{"formula": "Fe6GaGe", "sg": "P4/mmm", "xc": "PBEsol+DMFT", "largest lasting moment of a d shell in the paramagnet [μB]": 1.797, "largest instantaneous moment of a d shell [μB]": 2.335}
{"formula": "Sn3Si2GeN8", "sg": "Cm", "xc": "DFT-r2SCAN", "electron effective mass [electron masses]": 0.25}
{"formula": "LuTlPo2", "sg": "R-3m", "case": "(11-20) surface, 6.6 Å film", "xc": "WC", "remark": "doubtful: it includes the strain energy of another functional's geometry", "surface energy [J/m²]": 0.6}
{"formula": "Hf4Ir4Co4Zn3In", "sg": "P-43m", "xc": "PBEsol+DMFT", "calculated band gap [eV]": 0.0}
{"formula": "Ba2Mg4Sn3Sb", "sg": "P-4m2", "xc": "rev-vdW-DF2", "remark": "doubtful", "density of states within about 0.4 eV of the Fermi level [states/eV per atom]": 0.231}
{"formula": "Cs2Li3I5", "sg": "C2/m", "case": "Te_{I} (3-fold site), doped with 10% tellurium", "xc": "vdW-DF-cx", "calculated widest gap near the Fermi level [eV]": 3.074, "calculated gap between filled and empty levels [eV]": 0.402}
{"formula": "(110)-oriented AgIn2SbTe2 surface", "sg": "Cmc21", "case": "13.7 Å slab", "xc": "HISS", "calculated smallest direct gap [eV]": 1.167}
{"formula": "Cs2ThI4Br2", "sg": "I4/mmm", "xc": "BEEF-vdW", "remark": "doubtful: the cell and its end members may not have kept one structure", "energy of mixing from Cs2ThI6 and Cs2ThBr6 in the Fm-3m structure [meV/atom]": 1.226}
{"formula": "(100)-oriented YTi2Ga2 surface", "sg": "I4/mmm", "case": "4.0 Å slab", "xc": "DFT-PBEsol", "surface energy [J/m²]": 1.7}
{"formula": "(100)-oriented TiSnSb surface", "sg": "Fddd", "case": "8.2 Å slab", "xc": "HSE12", "remark": "doubtful: it includes the strain energy of another functional's geometry", "surface energy [J/m²]": 1.2}
{"formula": "Sr2Zn2Sb2O", "sg": "P63/mmc", "case": "Sr_{i}×, 42-site supercell", "xc": "B1WC", "calculated widest gap near the Fermi level [eV]": 0.934, "largest spin moment on one atom [μB]": 0.000}
{"formula": "(100)-oriented YPt2Cu2 surface", "sg": "I4/mmm", "case": "7.5 Å slab", "xc": "DFT-r2SCAN", "mean distance to the nearest neighbour [Å]": 2.553, "distance between the film's outermost nuclei [Å]": 5.846, "shortest distance between two atoms [Å]": 2.477}